{"compound": "H-terminated Si(110) (one H per surface Si atom)", "system": "etch step (*Si)(*SiH)2Si• + BCl3(g) → (*Si)(*SiH)2SiCl + BCl2(g) (the dangling bond taking Cl from BCl3), 1.25 nm² surface cell", "method": "r2SCAN+rVV10", "μ⊥(TS) − μ⊥(initial surface) per cell, positive toward the vacuum [e Å]": -0.43, "transition-state Hirshfeld charge of the reacting silicon atom [e]": 0.09, "transition-state Hirshfeld charge of the reacting boron atom [e]": 0.04, "transition-state Hirshfeld charge of the reacting chlorine atom [e]": 0.02, "outward surface dipole change per cell from before to after the step, with any gas-phase product removed [e Å]": -0.10}
{"compound": "GaN", "space_group": "P63mc", "system": "substitutional Cd on the Ga site at a pure-edge threading dislocation (b = a), Burgers vector 1/3⟨11-20⟩, line along [0001], glide plane (1-100), core structure: 5/7 ring, one defect per 10.4 Å of line", "method": "HSE06 on r2SCAN geometries", "remark": "the same calculation in r2SCAN missed its lab check in Si", "dislocation binding energy for a Fermi level 1.6 eV above the valence band maximum, positive if attractive [eV]": 1.61, "dislocation binding energy for a Fermi level 2.8 eV above the valence band maximum, positive if attractive [eV]": 1.40}
{"compound": "hydroxylated α-Al2O3(0001), with 5.1 terminal OH and 5.1 bridging OH per nm²", "system": "reaction O-H* + ZrCl4 → O-ZrCl3* + HCl (first ligand exchange), 1.37 nm² cell", "method": "r2SCAN+rVV10", "remark": "includes a rearrangement of the surface; other bonds change too", "zero-point energy correction to the adsorption energy before reaction [eV]": 0.04}
{"compound": "HI* → H* + I* on Al-terminated D0₂₃-ZrAl3(110)", "method": "harmonic transition-state theory on optB88-vdW//rev-vdW-DF2", "remark": "the same calculation in rev-vdW-DF2 missed its lab check on barriers", "log10(k1/s⁻¹), forward step, T = 200 °C": 12.3, "log10(k1/s⁻¹), forward step, T = 300 °C": 12.3, "log10(k1/s⁻¹), forward step, T = 400 °C": 12.2, "log10 of the site-normalized backward rate constant in s⁻¹ at unit coverages, 300 °C": -3.4, "log10 of the reactive sticking coefficient at 300 °C": 0.0}
{"compound": "Mo(110) with no preadsorbed species", "system": "band of the symmetric C-H stretch of CH3 bonded to O (one mode per cell) at the reacting site before the step OMe* → O* + CH3* (earlier: OMe is adsorbed alone), cell area 1.1 nm²", "method": "r2SCAN+rVV10", "remark": "not checked against measurements", "out-of-plane IR intensity per cell [km/mol]": 18}
{"compound": "SiO2(101) (α-cristobalite, 4.9 single silanols/nm²)", "system": "band of the O-H stretch of weakly hydrogen-bonded OH bonded to Si (the lower in wavenumber of 2 such; 3 modes per cell) at the reacting site before the step O-SiMe3* + BCl3 → O-BCl2* + SiMe3Cl (earlier: SiMe3(NMe2) binds at O-H and loses NMe2 as HNMe2), cell area 1.6 nm²", "method": "r2SCAN+rVV10", "remark": "such values missed their lab check in r2SCAN+rVV10", "intensity-weighted centroid of the harmonic frequencies [1/cm]": 3692, "harmonic vibrational frequency upon H-to-D isotopic substitution [1/cm]": 2689}
{"compound": "h-BN (monolayer, free-standing), defect: Ru_B", "method": "r2SCAN+rVV10", "remark": "depends on the cell's size; a lower bound, as the guest's own compounds aren't counted; not checked against measurements", "formation enthalpy of the neutral defect, ΔHf(q = 0), B-rich, Ru chemical potential set by hcp Ru [eV]": 7.87, "formation enthalpy of the neutral defect, ΔHf(q = 0), N-rich, Ru chemical potential set by hcp Ru [eV]": 5.18}
{"compound": "SiGe (F-43m) at 6.25% V occupancy of the Ge site (1.5×10²¹ V atoms per cm³)", "system": "ordered alloy supercell, periodic charge-neutral doping, pristine r2SCAN lattice constants, SOC not included", "method": "HSE06 on r2SCAN geometries", "remark": "not checked against measurements; its carriers are neither clearly free nor bound; the valence band edge is ill-defined", "calculated mean energy of the majority-spin V d level in the gap above the valence band edge [eV]": 1.08, "calculated bottom edge of the V d level (majority spin) in the gap relative to the VBM [eV]": 1.08, "calculated top of the majority-spin V d level in the gap above the valence band edge [eV]": 1.08, "filling of the majority-spin vanadium d level in the gap [%]": 0.0, "V site-projected fraction of the majority-channel V d-like gap level [%]": 44}
{"compound": "monoclinic HfO2", "space_group": "P21/c", "system": "Se on O's site, threefold O site, neutral, Se relaxed off the site, 1e20 defects/cm³, 300 K, relaxation-time approximation", "method": "PBEsol (partly with r2SCAN force constants) + T-matrix and Boltzmann transport", "remark": "the same calculation in r2SCAN missed its lab check; the host's anharmonic force constants fit less well than usual", "phonon frequency at 50% cumulative lattice thermal conductivity [THz]": 2.0, "MFP below which phonons contribute 50% of the lattice thermal conductivity [nm]": 40}
{"compound": "polar o-ZrO2 with 12.5% of the cations replaced by Ti", "system": "(001) film with εxx = εyy = +2% in the film plane, one Zr28Ti4O64 SQS supercell, all polar units switched together via the tetragonal phase", "method": "r2SCAN+rVV10", "remark": "not checked against measurements; the tetragonal structure is distorted; the reversed state isn't stable", "barrier for reaching the tetragonal structure [meV per formula unit]": 0.8}
{"compound": "NbN", "space_group": "P-6m2", "system": "migration of the Os interstitial", "method": "optB86b-vdW on r2SCAN geometries", "remark": "not checked against measurements", "migration energy in the (001) plane [eV]": 1.28, "migration energy for three-dimensional diffusion [eV]": 2.48, "solution energy at the highest saddle point, relative to bulk Os [eV]": 13.03}
{"compound": "CuCl surface with (110) orientation", "system": "ligand transfer Cl* + Htfac → tfac* + HCl (tfac = trifluoroacetylacetonate), which hands tfac to a top Cu atom (originally bonded to 3 Cl), 1.60 nm² surface cell", "method": "r2SCAN+rVV10", "remark": "this method missed its lab check on barriers; no saddle was found; the whole slab distorted, so it may not be the real surface", "barrier height measured from the adsorbed state [eV]": 2.09}
{"compound": "reaction Rh(CH2CHCHCH2)(Cp)* + O* → Rh(CH2CHCHCH2)* + cyclo[CH(O)CHCHCHCH]* on Rh(211) precovered with 7.9 O per nm²", "system": "surface cell area 1.78 nm²", "method": "r2SCAN+rVV10//rev-vdW-DF2", "remark": "the same calculation in rev-vdW-DF2 missed its lab check on clean surfaces' barriers; the layer rearranges into a higher form than its reference, and a lower one may exist; the surface itself rearranges; only an estimate, as no saddle converged; the slab's lower magnetic state isn't used", "E_act vs. separately adsorbed reactants [eV]": 4.08}
{"compound": "near-interfacial O_i defect in an a-ZrO2/a-Al2O3 stack", "system": "host: amorphous Al2O3, depth from interface 1: 1.5 Å, coordination at charge +2: 1 Al + 3 Zr, at charge -2: 3 Al + 1 Zr", "method": "HSE", "remark": "one site in one model; the defect moves or rebonds away from this site; its depth differs with its charge; this method missed its lab check", "isotropic O-17 hyperfine coupling constant of the atom with the largest spin density, charge state +1 [MHz]": -59.8}
{"compound": "clean (100)-oriented TiN surface", "system": "N atom (in C4H13N2Si; bonded to 2 C and Si) of the adsorbed product of the step SiH(NMe2)3 → SiH(NMe2)2* + NMe2*, adsorbed at an areal density of 0.86/nm²", "method": "r2SCAN+rVV10", "remark": "the program warned about the relaxation's electronic state; the product may have lower forms", "internuclear distance of the nitrogen-carbon bond [angstrom]": 1.45, "internuclear distance of the nitrogen-silicon bond [angstrom]": 1.74, "vertical distance above the highest heavy atom of the adsorbate-free surface [angstrom]": 3.8}
{"compound": "beta-Si3N4", "space_group": "P63/m", "system": "H–Al complex (H_{i}–Al_{Si}), N↑ − N↓ equivalent to 0 μB at q = 0 and 1 μB at q = -1, higher-lying local minimum at q = 0", "method": "DD-r2SCAN", "remark": "a lower electronic state was found; one charge is never the lowest (negative U); such values missed their lab check", "Franck–Condon energy EFC in final charge state 0, from the ground-state geometry of initial charge state -1 [eV]": 4.79}